CH2C(C)CHC* → CH2CCHC* + C* on Ru(0001) by RPBE//rev-vdW-DF2 (remark: not checked against measurements) -> reaction energy relative to isolated adsorbed species, without coadsorbate interactions 0.19 eV
reaction Si2H6* → SiH3SiH2* + H* on Ni/Si-terminated NiSi(111) precovered with 1.9 acac per nm², 1.54 nm² cell, acac: acetylacetonate by optB88-vdW//rev-vdW-DF2 (remark: not checked against measurements) -> reaction energy relative to isolated adsorbed species, without coadsorbate interactions -0.96 eV
step in which adsorbed NH3 and adsorbed F react to give adsorbed NH2 and adsorbed HF on Al/Ni-terminated NiAl(110) by r²SCAN+rVV10//rev-vdW-DF2 (remark: not checked against measurements) -> reaction energy relative to isolated adsorbed species, without coadsorbate interactions 1.25 eV
reaction (MeCp)* → cyclo[C(CH2)CHCHCHCH]* + H* on Ir(211) by r²SCAN+rVV10//rev-vdW-DF2 (remark: not checked against measurements) -> reaction energy relative to isolated adsorbed species, without coadsorbate interactions -0.65 eV